Simulation summary

| Crystal | Space group | System | Method | Remark | Result |
|---|---|---|---|---|---|
| Sb2Te3 | - | recoiling Te atom, tetradymite structure, bonded to 3 Sb, 140-atom cell at 0 K, at r2SCAN+rVV10's lattice, kicked about 3° off [0001], 53° from pointing at a bonded neighbour, on a line that passes 2.3 Å from the Te atom 3.8 Å ahead, one trajectory after a recoil of 11.9 eV | HSE06 on r2SCAN geometries | not checked against measurements | stored energy E_stored of the displacement damage after structural relaxation 0.97 eV |
| amorphous In-Zn oxide (In:Zn = 2:1) | - | O atom (bonded to 2 In and 2 Zn; 3.53 Å from the defect) at interstitial H (charge +1; as a hydroxyl; nearest metals In at 2.6 Å, In at 2.6 Å, In at 2.7 Å, Zn at 2.8 Å and Zn at 2.9 Å) | DFT-r2SCAN | not checked against measurements; a learned potential made the glass; without the cell's charged background, about 0.2 eV higher per unit of positive charge; with the core hole its sign may differ | O 1s binding energy shift without final-state effects, relative to the O average in the defect-free film 0.16 eV; initial-state O 1s core-level binding energy shift relative to the same atom in the defect-free structure -0.01 eV |
| Ga vacancy near the Si3N4 interface on both polar faces of Al0.25Ga0.75N | - | d = 5.8 Å from interface 1 on the Al0.25Ga0.75N side, metal-polar Al0.25Ga0.75N (0001) contacting Si3N4, 4×N coordination | DFT-HSE06 | one site in one model; the defect moves or rebonds away from this site; a broken-symmetry spin state; this method missed its lab check | effective correlation energy U_eff at charge state +2 0.28 eV; effective correlation energy U_eff at charge state +1 -0.51 eV |
| copper dialuminide | I4/mcm | antimony atoms randomly occupying aluminum lattice sites, 11.9 defects per 100 lattice sites, i.e. 18% of the Al sublattice | DFT-PBEsol | not fully relaxed | typical nearest-neighbor distance d(Sb–Sb) 3.26 Å; typical nearest-neighbor distance from Sb to Cu 2.64 Å; typical nearest-neighbor distance from Sb to Al 2.83 Å; typical nearest-neighbor distance d(Cu–Cu) 2.48 Å; typical nearest-neighbor distance from Cu to Al 2.53 Å; typical nearest-neighbor distance d(Al–Al) 2.75 Å |
| silicon dangling bond with two Si neighbors and one O neighbor, near the interface between Si(001) and HfSiO4 | - | 0.7 Å into the Si from interface 1, the upper (001) face of Si against HfSiO4, total charge -1, reaction: Si-H + H in a bond of the channel → bare Si + H2 | r2SCAN + harmonic transition-state theory | one path at one site in one model; the bonds that change differ from those named; the H2 is bound to the site; only H's modes are counted, with one too many at the saddle; no tunnelling; the same calculation in HSE06 missed its lab check | hydrogen/deuterium rate ratio of the back reaction at 125 °C 2.2; hydrogen/deuterium rate ratio of the back reaction at 400 °C 1.6 |
| isolated Ru adatom at a close-packed step edge of Au(100) | - | - | transition-state theory on r2SCAN+rVV10 | this method missed its lab check on barriers; the adatom is metastable, as it's lower once it enters or rearranges the surface | hopping rate per path along the step edge, at its foot, at 25 °C 1300 s⁻¹; hopping rate per path along the step edge, at its foot, at 100 °C 100000 s⁻¹; hopping rate per path along the step edge, at its foot, at 250 °C 1.6e+07 s⁻¹; hopping rate per path along the step edge, at its foot, at 400 °C 2.6e+08 s⁻¹ |
| amorphous In-Ga-Zn-O (In:Ga:Zn = 3:1:1) | - | 98 O atoms, defect-free, melt-quenched sample 7 | DFT-r2SCAN | such values missed their lab check; a learned potential made the glass | all-site mean magnitude of C_Q (e²qQ/h) for ¹⁷O 3.32 MHz; mean absolute ¹⁷O quadrupolar coupling constant C_Q over the 35 sites coordinated by 3 metal atoms 4.84 MHz; mean absolute ¹⁷O quadrupolar coupling constant C_Q over the 62 sites coordinated by 4 metal atoms 2.49 MHz |
| the reaction SiF3N(CH3)2* → SiF2N(CH3)2* + F* on Si-terminated HfSi(210) (axes b < c < a) | - | - | rev-vdW-DF2 | this method missed its lab check; the barrier may be too low, as DFT didn't follow the whole path; DFT didn't follow the whole path | activation energy from the adsorbed reactant 0.21 eV; apparent activation barrier, referenced to the gas-phase reactant -0.70 eV |
| cation–anion co-doped tetragonal ZrO2 (P42/nmc) with Y on 3.12% of cation sites and Cl on 1.56% of anion sites | - | fully relaxed, single Zr31YO63Cl SQS | r2SCAN+rVV10 | - | Y effective coordination number 7.6; d_mean(Y), bond length 2.309 Å; Zr effective coordination number 6.4; d_mean(Zr), bond length 2.145 Å; O effective coordination number 3.2; d_mean(O), bond length 2.149 Å |
| reaction ZrHCpCl2* + H* → ZrCpCl2* + H2* on Al-terminated D023-ZrAl3(110) | - | - | r2SCAN+rVV10//rev-vdW-DF2 | this method puts whole depositions too far uphill | reaction energy for separately adsorbed reactants and products 0.80 eV |
| Si-N bond breaking by 2 HF (aqueous, Si3N4 cluster model Si(NH2)F2-NHSiH3) | - | microsolvated by 3 additional H2O, c(preassociated etchant) = 1 mol/L, associative path | DLPNO-CCSD(T)/CBS//B3LYP-D4 plus ωB97M-V/SMD solvation | this method missed its lab check; in ωB97M-V/SMD it lies below a neighboring minimum, so is no barrier from that side | TS3 Gibbs energy vs. free reactants (2 H transfers, 25 °C) -42.7 kJ/mol |
| gaseous carbon monoxide (CO) | - | O atom (bonded to C), isolated molecule | CCSD(T) with a fixed core hole on r2SCAN+rVV10 geometries | - | O 1s chemical shift referenced to the oxygen atom bonded to 2 H in the free H2O molecule 2.77 eV |
| bare monoclinic HfO2(001) | - | F atom (bonded to S; one of 5 alike) of intact adsorbed SF6, coverage 0.95 per nm² | HSE06 ΔSCF on r2SCAN+rVV10 geometries | its lab check passed, but had no case like this; the surface is metastable, as it has a lower form; less sure, as electrons probably drifted into a level that the hole pulls down | F 1s binding energy (referenced to the vacuum level of the adsorbate-free surface, calibrated to one measured line) 694.64 eV |
| alpha-phase Al2O3 with a clean exposed (1-102) plane | - | ordered monolayer of C6H6O (R-OH → RO* + H*, R = phenyl, H* on a surface anion) | rev-vdW-DF2 | this kind of calculation missed its lab check | molecular surface concentration (2.74 or 4.11, whichever has the lower energy per molecule) 2.74 molecules/nm² |
| gaseous AlC12H24N3Si2, the monomer of Al2(C11H21N3Si2)2(Me)2 (C11H21N3Si2 has SMILES C[Si](C)(C)N=c1cccc([N-][Si](C)(C)C)[n-]1) | - | derived from the crystal (space group P21/c, 4 formula units per primitive cell) | rev-vdW-DF2 | - | μ 5.24 D |
| wurtzite Zn0.67Mg0.33O containing 4.17 at.% beryllium relative to total cations | - | fully relaxed, single Zn30Mg16Be2O48 SQS, single domain | DFT (LDA) | not checked against measurements | e33 piezoelectric coefficient 1.44 C m⁻²; e31 piezoelectric coefficient -0.67 C m⁻²; e15 piezoelectric coefficient -0.49 C m⁻²; effective e31 of a clamped film -1.45 C m⁻² |
| amorphous In-Ga-Zn-O (In:Ga:Zn = 2:1:3) | - | O atom (bonded to 2 In and 2 Zn; 3.60 Å from the defect) at interstitial H (charge -1; as H on metal; nearest metals Zn at 1.5 Å, Zn at 1.8 Å, Zn at 1.9 Å, Zn at 2.9 Å and Zn at 3.4 Å) | DFT-r2SCAN | not checked against measurements; a learned potential made the glass; usually not the lowest form at this charge; includes a lasting rearrangement of the glass; without the cell's charged background, about 0.2 eV higher per unit of positive charge; with the core hole its sign may differ | O 1s binding energy shift without final-state effects, relative to the O average in the defect-free film -0.06 eV; initial-state O 1s core-level binding energy shift relative to the same atom in the defect-free structure -0.65 eV |
| scandium trialuminide | Pm-3m | titanium atoms randomly occupying scandium lattice sites, c = 12.0/100 per lattice site, or 48% relative to Sc sites only, static ions, directional average | PBEsol + Kubo-Greenwood | the extrapolation to zero broadening is over 20% unsure | residual (zero-temperature) resistivity 15.9 μΩ·cm; residual resistivity per unit defect concentration 1.3 μΩ cm per % of sites |
| gas-phase silylation Ni(CH2CHCH2)Cp + SiH4 → Ni(SiH3)Cp + CH3CHCH2 | - | - | ωB97M-V//ωB97X-D3(BJ) | not checked against measurements | ΔG_rxn (200 °C, 1 bar) 29.2 kJ/mol; ΔG_rxn (300 °C, 1 bar) 22.5 kJ/mol; ΔG_rxn (400 °C, 1 bar) 15.9 kJ/mol |
| YAG (YAG) | Ia-3d | Cr_{Al} defect, at the 16a Wyckoff position, CN = 6 (O), d_avg = 1.92 Å, Δμ_i = 0 for all exchanged species, referenced to the pure elements | r2SCAN with HSE06 band edges | not checked against measurements | formation energy with the Fermi level at midgap 2.20 eV; defect charge state q (E_F at midgap) 0.00 e |
| reaction Ni(CH2CHCH2)Cp(g) + 2 SiH3Cl(g) → NiSi(s) + CpH(g) + CH3CHCH2(g) + SiCl2(g) + 2 H2(g) | - | - | ωB97M(2) with measured sublimation enthalpies and rev-vdW-DF2's formation energy of the solid | the same calculation in ωB97M-V missed its lab check | reaction enthalpy at 298 K 0.69 eV |
| Ru(0001) surface with a (2×2) overlayer of O in hcp hollows at 0.25 ML coverage | - | band of the Ru-F stretch of F bonded to Ru and W (mixed with the skeletal bend at W bonded to five F and O; 2 modes per cell) at the reacting site after the step WF6 → WF5* + F*, 1.0 nm² supercell | r2SCAN+rVV10 | such values missed their lab check in r2SCAN+rVV10; the product may have lower forms | intensity-weighted harmonic frequency ΣI_iω_i/ΣI_i 326 cm⁻¹ |
| amorphous In-Zn oxide (In:Zn = 1:2) | - | O atom (of a hydroxyl; neighbours In at 2.10 Å (which has 6 O), Zn at 2.11 Å (4 O), Zn at 2.43 Å (5 O); H at 0.968 Å; 0.97 Å from the defect) at interstitial H (charge +1; as a hydroxyl; nearest metals Zn at 2.5 Å, In at 2.6 Å, Zn at 2.6 Å, Zn at 2.6 Å and In at 3.0 Å), 1 eV broadening, energy scale calibrated to ZnO's measured peak | r2SCAN with a full core hole | such values missed their lab check; a learned potential made the glass; includes a lasting rearrangement of the glass | oxygen K-edge photoabsorption onset (defined by σ reaching 0.25 Mb) 533.14 eV; center of gravity of the O K-edge absorption from 528 to 548 eV 539.33 eV; location of the 1st of 3 maxima in the O K-edge absorption cross-section 535.3 eV; absorption peak position E_peak at the O K edge (peak 2 of 3) 539.3 eV; O K-edge photoabsorption peak location (no. 3 of 3) 542.4 eV |
| gaseous RhCp(NCMe) | - | name: (acetonitrile)(cyclopentadienyl)rhodium | G0W0@ωB97X-D3(BJ)//ωB97X-D3(BJ) | not checked against measurements | binding energy of the occupied level numbered 7 from the HOMO, degenerate sets counted once 11.9 eV; binding energy of the occupied level numbered 8 from the HOMO, degenerate sets counted once 13.1 eV; binding energy of the occupied level numbered 9 from the HOMO, degenerate sets counted once 13.5 eV; binding energy of the occupied level numbered 10 from the HOMO, degenerate sets counted once 14.0 eV; binding energy of the occupied level numbered 11 from the HOMO, degenerate sets counted once 14.1 eV; binding energy of the occupied level numbered 12 from the HOMO, degenerate sets counted once 14.5 eV |